Calculated properties

HfGeSi4N8 [Pm]; DFT-PBE (remark: doubtful: it includes the strain energy of another functional's geometry); enthalpy of mixing ΔH_mix from the P21/m end members GeSi2N4 and HfSi2N4: 30.90 meV/atom
GeSiC2 [P3m1]; DFT (r2SCAN); computed widest band gap in the vicinity of the Fermi level: 2.048 eV; computed occupied-unoccupied gap: 2.048 eV
rock-salt zirconium carbide(001) surface, 11.8 Å thick film; DFT (LDA) (remark: doubtful: it includes the strain energy of another functional's geometry); surface energy σ: 1.98 J m⁻²; vs observed: ZrC (Fm-3m): mean surface energy = 0.9 J/m²
Ta3CN2(010) surface [Ama2], 9.0 Å thick film; PET-OMat-S (machine-learned potential); surface energy σ: 3.00 J m⁻²